Computed values

AgTeO in No. 1 by HSE06 hybrid DFT -> calculated smallest direct gap 2.044 eV